Computed values

Compound  Symmetry  Functional  Density of states within about 0.4 eV of the Fermi level [states/eV per atom]
tetragonal K3ZnF6  I4/m  HSE06 hybrid DFT  0.467